## AgCoCl3 [Cmc21], sheet, 2 layers
r2SCAN+rVV10 results
remark: not the ground state
conduction band minimum below the vacuum level: 5.2 eV

## SnPbMgS3 (11-20) surface [P3m1, #156], film thickness 7.9 Å
hybrid DFT (HSE06) results
conduction band minimum below the vacuum level: 3.1 eV

## Bi2AlIn (110) surface [I-42d, #122], film thickness 4.6 Å
vdW-DF3-opt1 results
conduction band minimum below the vacuum level: 3.9 eV

## silicon ditelluride (SiTe2), two-dimensional (2D) nanosheet
BLYP results
conduction band minimum below the vacuum level: 3.4 eV

## dibismuth tritelluride (Bi2Te3), point defect V_{Te}^0 (site 3 of 3) in a sheet, 30-atom simulation cell
DFT-PBEsol results
conduction band minimum below the vacuum level: 4.1 eV

## MgSiPAs, (010) slab, ~8 Å slab cut parallel to {110} of the tetragonal parent structure, with Sb occupying the outermost As sites
DFT (LDA) results
conduction band minimum below the vacuum level: 4.5 eV

## PtSnHfSe6, two-dimensional (2D) nanosheet
HSEsol results
conduction band minimum below the vacuum level: 4.7 eV

## Al4N2PAs (11-20) surface [P3m1, #156], film thickness 3.5 Å
DFT (r2SCAN) results
conduction band minimum below the vacuum level: 2.9 eV

## RbAuC2 [P4/mmm], (110) surface, 15.8 Å film
DFT-PBEsol results
conduction band minimum below the vacuum level: 2.9 eV

## Ti2PdS6 [P-1], sheet, 3 layers
r2SCAN+D3(BJ) results
conduction band minimum below the vacuum level: 5.4 eV

## alpha-dimagnesium tricarbide (100) surface, film thickness 7.9 Å
hybrid DFT (HSE06) results
conduction band minimum below the vacuum level: 3.6 eV

## cupric sulfate (CuSO4) [P21/m, #11], two-dimensional (2D) nanosheet, 3 layers thick
rVV10 results
remark: not the ground state
conduction band minimum below the vacuum level: 7.0 eV

## RuWO5 [Amm2], (110) surface, 5.4 Å film
DFT (r2SCAN) results
conduction band minimum below the vacuum level: 6.1 eV

## Ge5S2Se2Te [Cm], (010) surface, 3.9 Å film
HISS+SOC results
conduction band minimum below the vacuum level: 3.8 eV

## BiSb3S3Te3, point defect Sn_{Bi} in a sheet, 1 in every 4 substituted
hybrid DFT (HSE06) results
conduction band minimum below the vacuum level: 5.0 eV

## SnZr4Se10 [C2/m, #12], two-dimensional (2D) nanosheet, 1-layer slab
r2SCAN+rVV10 results
conduction band minimum below the vacuum level: 5.4 eV